Crystal, Space group, Case, Theory, Isomer shift at Sn nuclei (CaSnO3 or SnO2 standard) [mm/s], Nuclear quadrupole splitting of Sn [mm/s], Main component Vzz of the EFG tensor at Sn [×10²¹ V/m²], η of the EFG at Sn
C10H10Fe2O6Se2Sn, P-1, 119Sn Mössbauer spectrum, r2SCAN+rVV10, 1.25, 0.83, -9.48, 0.61